Simulation summary

At the r²SCAN+rVV10 level, C$_{13}$H$_{7}$Cl$_{2}$F$_{4}$Hg$_{2}$NO$_{2}$ (P2$_{1}$, no. 4) shows a nearest-neighbour bond length d(H–C) of 1.08 Å, a nearest-neighbour bond length d(N–O) of 1.22 Å, a nearest-neighbour bond length d(C–F) of 1.33 Å, a smallest carbon–carbon separation d$_{min}$ of 1.38 Å, a nearest-neighbour bond length d(Hg–C) of 2.06 Å and a nearest-neighbour bond length d(Hg–Cl) of 2.33 Å. According to r²SCAN+rVV10, C$_{19}$H$_{16}$AuClN$_{2}$ (Cc, no. 9) has a nearest-neighbour bond length d(H–C) of 1.08 Å, a smallest carbon–carbon separation d$_{min}$ of 1.35 Å, a nearest-neighbour bond length d(N–C) of 1.35 Å, a nearest-neighbour bond length d(Au–C) of 1.98 Å and a nearest-neighbour bond length d(Au–Cl) of 2.31 Å. According to r2SCAN, PdAgZn$_{5}$ (Imma, no. 74) has a smallest zinc–zinc separation d$_{min}$ of 2.59 Å, a nearest-neighbour bond length d(Pd–Zn) of 2.61 Å and a nearest-neighbour bond length d(Ag–Zn) of 2.63 Å. According to r²SCAN+rVV10, Ba$_{3}$Rh (C2/m, no. 12) has a nearest-neighbour bond length d(Ba–Rh) of 3.02 Å.